DFT results

Within HSE06, a pair made of Mg substituting for Ga and Mg substituting for Ga in beta-Ga2O3 (charge 0, spin 1, on the Ga site with 4 O at a mean 1.84 Å and the Ga site with 6 O at a mean 2.00 Å, about C1 symmetry, nucleus: Ga with 4 O at 1.82 to 1.88 Å, 1.88 Å from the atom with the most spin) is found to have a quadrupole coupling eQVzz/h of ⁶⁹Ga of 27.1 MHz, a field-gradient asymmetry η of 0.61, a net spin on the atom (in its Voronoi cell) of -0.006 electrons, a net s spin on the atom (in its PAW sphere) of -0.005 electrons, a net p spin on the atom (in its PAW sphere) of -0.010 electrons and a net d spin on the atom (in its PAW sphere) of 0.005 electrons.